Computed values

crystal; symmetry; system; functional; remark; result
AlNbN2Br2; Pm; sheet, 2 layers; vdW-DF-cx; doubtful; electron affinity 4.60 eV
Ta2NbN3; Ima2; (010) surface, 8.9 Å film; PBE; doubtful: it includes the strain energy of another functional's geometry; E_surf 3.23 J m⁻²
ordered Ta₀.₂₅Nb₀.₇₅; Fm-3m; (110) facet, 4.7-Å-thick slab; PBEsol; -; work function φ 4.55 eV
Co2O3; R-3c; -; SevenNet-l3i5 (machine-learned potential); -; bulk elastic modulus 437 GPa
Li₅O₅Ta; C2/m; -; PBEsol0; -; "computed largest energy gap near the Fermi level 6.107 eV; computed HOMO-LUMO gap 6.107 eV"
AsGa₃Sb₂; P3m1; (11-20) facet, 8.5-Å-thick slab; LDA; doubtful: it includes the strain energy of another functional's geometry; E_surf 0.64 J m⁻²
MoReS4; Pm; -; r²SCAN+rVV10; -; N(E) within ~0.2 eV of EF 0.449 states/eV per atom
O₄SiTh; I4₁/amd; -; r²SCANh; -; computed band gap Eg 6.66 eV
Co₂Si₃WZr₃; Amm2; -; PBEsol; -; N(E) within ~0.4 eV of EF 0.558 states/eV per atom
N₈Si₃Zr₃; R3; neutral N self-interstitial, 28-atom host supercell; LDA; doubtful; "net μ_spin per cell 0.001 μ_B; largest atomic spin magnetic moment 0.000 μ_B"
ordered GeS₀.₅Se₀.₅; P2₁/m; freestanding sheet, 1-layer slab; WC; -; directionally averaged hole effective mass (harmonic mean) 0.286 m0
In3P2Sb; C222; Si substituting for P (site 1 of 3), 25% Si; r2SCAN; -; computed HOMO-LUMO gap 0.000 eV
Cs2O6BrCl; Cm; -; PBEsol; -; static εr 6.1
ScInN2; I41/amd; (001) surface, 9.1 Å film; optB88-vdW; -; IP 4.07 eV
Li2TiMoO6; R3; Zn substituting for Li (6-fold site), 12.5% Zn; PBE; doubtful; "net μ_spin per cell 1 μ_B; largest atomic spin magnetic moment 0.103 μ_B"
Cd₃S₂Te; P3m1; neutral O interstitial, -3% biaxial epitaxial strain on (0001) (ordered-phase indexing), 24-atom simulation cell, elemental phases as reference; PBE; doubtful: it includes the strain energy of another functional's geometry; formation energy E_f 1.32 eV